First-principles data

At the rev-vdW-DF2 level, one In adatom on H-terminated Ru(0001) with H in every fcc hollow (remark: the same calculation in r2SCAN+rVV10 missed its lab check on barriers) shows a hopping barrier along the easiest diffusion direction of 0.064 eV. At the DFT (r2SCAN) level, Mo_Zn in ordered Mg0.25Zn0.75Se [P-43m, cubic] (an ordered alloy) shows a Bader charge of the Mo atom in charge state +2 of 1.31 e, a Bader charge of the Mo atom in charge state +1 of 1.18 e and a Bader charge of the Mo atom in charge state -1 of 0.67 e. At the r2SCAN with HSE06 band edges level, Cd_B in cubic BAs [F-43m, cubic] (in the growth that favours it most, with chemical potentials relative to the elements of -0.44 eV for Cd and -0.24 eV for B) (remark: not converged with the cell's size; not checked against measurements) shows a formation energy at the VBM for charge state 0 of 4.08 eV, a formation energy at the VBM for charge state -1 of 4.72 eV and a defect formation energy at mid-gap of 3.81 eV. According to r2SCAN with HSE06 band edges, Bi_Ti in cubic SrTiO3 [Pm-3m, cubic] (in the growth that favours it most, with chemical potentials relative to the elements of -1.73 eV for Bi and -8.87 eV for Ti) (remark: not checked against measurements) has a formation energy at the VBM for charge state +1 of -0.67 eV and a defect formation energy at mid-gap of 1.00 eV. According to PBEsol on HSE06 geometries, interstitial Ir in monoclinic HfO2 [P21/c] (charge +2, spin 1/2, about Ci symmetry, nucleus: O with 1 Ir at 2.01 Å and 3 Hf at 2.13 to 2.23 Å, 2.01 Å from the atom with the most spin, mean of 2 alike) has an isotropic ¹⁷O hyperfine constant A_iso of -1.62 MHz, an axial component of the ¹⁷O hyperfine tensor, (A∥ − A_iso)/2 of -3.96 MHz, a ¹⁷O C_Q of -4.89 MHz and a site spin magnetisation (Voronoi-cell integration) of 0.023 electrons. At the DFT (r2SCAN) level, an In atom (bonded to 5 O at 2.10 to 2.29 Å) in amorphous indium gallium zinc oxide with an atomic ratio of In:Ga:Zn = 1:3:6 (defect-free, quenched sample 7) (remark: such values missed their lab check, which had only other elements; a learned potential made the glass) shows a C_Q (e²qQ/h) of ¹¹⁵In of 154 MHz and an EFG asymmetry parameter η of 0.44. At the DFT (r2SCAN) level, Cd_Al in MgAl2O4 spinel shows a number of unpaired electrons (q = 0) of 1 and a number of unpaired electrons (q = -1) of 0.0. At the DFT (r2SCAN) level, a Zn atom (bonded to 4 O; 3.98 Å from the defect) at an O vacancy (charge +2; the missing O was bonded to 4 Zn; nearest metals Zn at 1.9 Å, Zn at 2.0 Å, Zn at 2.2 Å, Zn at 2.5 Å and Zn at 3.4 Å) in amorphous indium gallium zinc oxide with an atomic ratio of In:Ga:Zn = 1:1:4 (remark: not checked against measurements; a learned potential made the glass; includes a lasting rearrangement of the glass; without the cell's charged background, about 0.2 eV higher per unit of positive charge; with the core hole its sign may differ) shows a Zn 1s binding energy shift in the initial-state approximation, relative to the Zn mean in the pristine film of 0.86 eV and a defect-induced initial-state shift in the Zn 1s binding energy of the same atom of 0.80 eV. At the hybrid DFT (HSE06) level, a nearest-neighbor Mg_Si–Mg_Si pair in 4H-SiC [P6_3mc, hexagonal] (on the hexagonal site of Si and the quasi-cubic site of Si, net spin 5 μB at charge +1 and 4 μB at charge 0, in a metastable form at charge 0) (remark: the spin is unsure) shows a generalized coordinate change ΔQ, charge states +1/0 of 0.70 amu^½ Å and a maximum atomic displacement between charge states +1 and 0 of 0.06 Å. At the hybrid DFT (HSE06) level, an In-site vacancy near the interface of HfO2 atop In-terminated InAs(001) (0.2 Å into the InAs from interface 2, the lower cation-terminated (001) face of InAs against HfO2, at a site bonded to 2 As + 3 O) (remark: one site in one model; one charge is only metastable; includes a wider rearrangement of the stack; the defect moves or rebonds away from this site; not converged with the cell's size; this method missed its lab check) shows an energy of the +1/-1 transition level relative to the valence-band edge of InAs of 0.60 eV, an energy from the +1/-1 defect transition level up to the InAs CBM of -0.35 eV, a (+1/-1) charge transition level above the VBM of amorphous HfO2 of 2.76 eV, a (+1/-1) charge transition level below the CBM of amorphous HfO2 of 2.80 eV, an energy of the -2/-3 transition level relative to the valence-band edge of InAs of 0.70 eV and an energy from the -2/-3 defect transition level up to the InAs CBM of -0.45 eV. According to r2SCAN+rVV10, a rearranged model of free-OH-bearing amorphous SiO2 with HF adsorbed at an areal density of 0.7 nm⁻² (1.45 nm² cell) (remark: a rebuilt layer, which a real surface needn't reach; one patch of a glass that a learned potential made) has a modification-induced vacuum level shift, measured against the potential deep inside the slab of 0.08 eV. At the rev-vdW-DF2//r2SCAN+rVV10 level, the etch step (*Si)3SiBr + MeOH(g) → (*Si)3Si(OCH3) + HBr(g) (MeOH replacing Br) on Si(111):Br (1 Br per top Si) (1.15 nm² cell) (remark: not checked against measurements) shows an E_ads of the reactant (negative if bound) of -0.22 eV, a reaction energy from separated reactants to separated products of 0.09 eV, a reaction energy from separated reactants to adsorbed products of -0.12 eV and a desorption energy of the gas-phase product of 0.21 eV. According to HISS, a regular Si-Ge bond near the interface of SiO2 on Ge(001) (0.2 Å into the amorphous SiO2 from interface 2, total charge 0, reaction: Si-Ge + HF → Si-F + H-Ge) (remark: one path at one site in one model; an end point may not be fully relaxed; more than one step, with one saddle converged; not checked against measurements) has an energy of the transition state with respect to the neutral site plus free HF of 1.52 eV. At the LAK with a full core hole on r2SCAN geometries level, an O atom (neighbours Ga at 1.85 Å (which has 4 O), Ga at 1.88 Å (4 O), Ga at 1.93 Å (4 O); 2.43 Å from the defect) at an O vacancy (charge +2; the missing O was bonded to 3 Ga; nearest metals Ga at 2.0 Å, Ga at 2.1 Å, Ga at 2.7 Å, Ga at 2.7 Å and Zn at 3.2 Å) in amorphous Ga-Zn oxide (Ga:Zn = 5:1) (1 eV broadening, energy scale calibrated to ZnO's measured peak) (remark: not checked against measurements; a learned potential made the glass) shows an O K-edge absorption cross section at the 1st of 2 peaks of 1.27 Mb and an O K-edge absorption cross section at the 2nd of 2 peaks of 0.95 Mb. At the transition-state theory on RPBE with r2SCAN+rVV10's prefactor level, one Ni adatom at the triangular-microfaceted B step of the Au(111) surface (remark: the same calculation in r2SCAN+rVV10 missed its lab check on barriers; the adatom is metastable, as it's lower once it enters or rearranges the surface; only a scale, as the barrier is under 3 kT) shows an intralayer hop rate per path on the terrace, 250 °C of 1.2e+11 s⁻¹ and an intralayer hop rate per path on the terrace, 400 °C of 2.1e+11 s⁻¹. According to r2SCAN+rVV10, the reaction C2H4(g) → C2H4* (addition to dangling bonds; one C atom bonds to each site) at the two atoms of one dimer (bare C and bare C) on otherwise H-covered diamond(001)-2×1 (1.01 nm² cell) (remark: this method missed its lab check on barriers) has an activation barrier from the adsorbed state of 1.56 eV, a transition-state energy relative to the separated reactants of 1.34 eV, a reverse reaction barrier of 4.52 eV and an overall barrier height, largest energy difference between any state and a later, higher one of 1.56 eV. At the PBE0-D3(BJ) on r2SCAN+rVV10 geometries level, the reaction P-O + HCl → P-Cl + H-O of one molecule with one P-O bond in B/P co-doped amorphous silica (3 B and 2 P per 14 Si, Si28B6P4O75 supercell) (at one 1.58 Å bond picked for a low product, with the attacked P bonded to 4 O, and the leaving O to 1 P and 1 Si at an angle of 122° to the bond) (remark: the same calculation in r2SCAN+rVV10 missed its lab check on reaction energies; the glass is a bond-switching model; other bonds change too; the molecule splits at another bond first) shows an energy change on reaction, starting from the free gas and the gas-free glass (negative when favoured) of -0.15 eV. At the PBEsol ΔSCF on r2SCAN+rVV10 geometries level, a C atom (bonded to 3 H and N; one of 2 alike) of intact adsorbed SiMe3(NMe2) on bare zinc-blende ZnS(110) (coverage 0.82 per nm²) (remark: its lab check passed, but had no case like this) shows an E_B(C 1s) (adsorbate-free surface E_vac = 0, calibrated to one experimental line) of 290.86 eV. At the DD-PBE0 on HSE06 geometries level, a nearest-neighbor V_Ga–Te_As pair in zinc-blende GaAs [F-43m, cubic] (charge 0, spin 1, about C3v symmetry, nucleus: Ga with 4 As at 2.45 to 2.46 Å, 4.82 Å from the atom with the most spin, mean of 6 alike) (remark: the ground state is unsure; probably depends on the cell's size) shows a site spin magnetisation (Voronoi-cell integration) of 0.000 electrons. At the r2SCAN on HSE06 geometries level, Ga on Sn's site next to Zn on Sn's site in rutile SnO2 [P42/mnm] (charge -2, spin 1/2, about Cs symmetry, nucleus: Sn with 6 O at 2.05 to 2.09 Å, 3.63 Å from the atom with the most spin) (remark: the isotropic part lacks core polarization) shows an isotropic ¹¹⁹Sn hyperfine coupling constant A_iso of 21.9 MHz and an anisotropic ¹¹⁹Sn hyperfine coupling constant b (A∥ = a + 2b) of -0.42 MHz. At the TASK on r2SCAN geometries level, GaP:S (F-43m, N_S = 7.7×10²⁰ cm⁻³, 3.12% of P sites) (periodic array of neutral dopants, at the undoped r2SCAN lattice, no spin-orbit coupling) (remark: the same calculation in HSE06 missed its lab check) shows an optical effective mass for the same electron doping modeled by a rigid Fermi-level shift in the undoped host of 0.402 m₀ and an unscreened free-carrier plasma energy from rigid filling of the undoped host's conduction bands to the same electron concentration of 1.63 eV. At the ωB97X-D3(BJ) level, the transition state of the gas-phase insertion SiHCl3 + GeH2 → GeH2ClSiHCl2 (singlet path) shows a magnitude of the imaginary vibrational frequency of 183 cm⁻¹ and a Hirshfeld charge of the first reactant fragment of 0.00 e. According to RPBE//rev-vdW-DF2, H2/H-covered δ-Ni2Si(100) (b < a < c, Ni-terminated, 11.5 H/nm²) (1.05 nm² cell) (remark: the same calculation in rev-vdW-DF2 missed its lab check on clean surfaces) has a ΔE_ads (negative for stable adsorption) of -0.04 eV and a ΔE_ads relative to the clean surface (positive = weaker adsorption) of 0.33 eV. According to rev-vdW-DF2, an adsorbed iron cluster of 2 atoms on single-layer MoSe2 (lowest form found, unreacted with the surface) (remark: the same calculation in r2SCAN+rVV10 missed its lab check; rests on an intact structure that is metastable against reacting with the surface; the flat form isn't level) has an energy per atom to break the cluster up completely into isolated adatoms on the surface of 0.25 eV, a reaction energy for cluster(N) → cluster(N−1) + isolated adatom, all adsorbed of 0.50 eV, a per-atom energy with the bulk metal as zero of 2.93 eV and a binding energy per atom relative to free atoms (positive = bound) of 2.10 eV.